We ran MACE-MPA-0 (machine-learned potential) on SrCdOsO4 (I4mm) (remark: without LO-TO splitting) and found that its highest zone-center phonon frequency is 768 cm⁻¹.
We ran PET-OMat-S (machine-learned potential) on ordered Ge0.75Si0.25 (R3m) ([0001], [11-20] shear strain component = +1.2%) (remark: without LO-TO splitting) and found that its highest zone-center phonon frequency is 382 cm⁻¹.
We ran DFT-PBE on TaW2Mo (P2/m) (remark: without LO-TO splitting) and found that its highest zone-center phonon frequency is 235 cm⁻¹.
We ran MACE-MPA-0 (machine-learned potential) on AsGaN2 (P3m1) (remark: without LO-TO splitting) and found that its highest zone-center phonon frequency is 564 cm⁻¹.
We ran BLYP on CaZnO2 (P3m1) (remark: without LO-TO splitting) and found that its highest zone-center phonon frequency is 488 cm⁻¹.
When YAl4N5 (I4/mmm) is calculated with DFT-PBEsol (remark: without LO-TO splitting), the highest zone-center phonon frequency is 831 cm⁻¹.
When Hf2ZrNbO8 (Amm2) is calculated with SevenNet-l3i5 (machine-learned potential) (remark: without LO-TO splitting), the highest zone-center phonon frequency is 661 cm⁻¹.
We ran SevenNet-0 (machine-learned potential) on CsAg2In2As3 (P-4m2) (+1.5% biaxial strain in the (001) plane) (remark: without LO-TO splitting) and found that its highest zone-center phonon frequency is 163 cm⁻¹.
We ran DFT-PBEsol on InGaSbAs (R3m) (remark: without LO-TO splitting) and found that its highest zone-center phonon frequency is 240 cm⁻¹.
When SnV2CGe2 (I-4m2) is calculated with PET-OMAD-S (machine-learned potential) (remark: doubtful: it relaxed to a cell whose proportions differ from the given one's by over 8%; without LO-TO splitting), the highest zone-center phonon frequency is 737 cm⁻¹.
When Cu3Au-type Ag3Au (in the unit cell of Ag3In) is calculated with PET-OMAD-S (machine-learned potential) (remark: without LO-TO splitting), the highest zone-center phonon frequency is 142 cm⁻¹.
When a sheet of NbReS4 (+4.8% biaxial strain in its plane) is calculated with SevenNet-0 (machine-learned potential) (remark: without LO-TO splitting), the highest zone-center phonon frequency is 368 cm⁻¹.
When RuCoPdSi6 (Imm2) is calculated with PET-OMat-S (machine-learned potential) (remark: without LO-TO splitting), the highest zone-center phonon frequency is 419 cm⁻¹.
We ran PET-OMat-S (machine-learned potential) on Fe2PdPt (P3m1) (remark: without LO-TO splitting) and found that its highest zone-center phonon frequency is 245 cm⁻¹.
When BaMgC2O6 (R-3m) is calculated with DFT-PBEsol (remark: without LO-TO splitting), the highest zone-center phonon frequency is 1456 cm⁻¹.
We ran DFT-PBEsol on MgCd2ZnS4 (P3m1) (remark: without LO-TO splitting) and found that its highest zone-center phonon frequency is 367 cm⁻¹.